Simulation summary

RhAl (Pm-3m), randomly placed Al vacancies, 11.8 per 100 lattice sites, or 24% of the Al sites, atoms at rest, averaged over directions
functional: PBEsol + Kubo-Greenwood
remark: not checked against measurements
residual resistivity: 34.4 μΩ cm
residual resistivity per defect concentration: 2.9 μΩ cm per % of sites